DFT results

Q: What does DFT-PBEsol give for CsCdBr3 [P63/mmc] (-0.5% uniaxial strain along [0001])?
A: The average lateral strain is 0.085 %.

Task: estimate the DFT-r2SCAN result for ordered MgSe0.4Te0.6 [Cm, No. 8].
Answer: conduction-band effective mass 0.21 m₀

Task: estimate the optB88-vdW result for NbNi9Al2 [P4/mmm, No. 123] (-0.75% uniaxial strain along [100]).
Answer: strain energy per atom 0.315 meV per atom and applied uniaxial stress (σ > 0 for tension) -1.210 GPa

Q: What does DFT (LDA) give for PdAgCuIn [P3m1, No. 156] (remark: doubtful)?
A: The ⟨vF⟩ is 7.447 10⁵ m/s.